Calculations on interstitial C at the Σ11 (113)[1-10] symmetric tilt grain boundary in fluorite CoSi2 (1.07 solute atoms per nm²) with RPBE (remark: not checked against measurements) yield a segregation energy from the same sort of site in bulk CoSi2 (negative if bound) (most stable site) of -0.92 eV.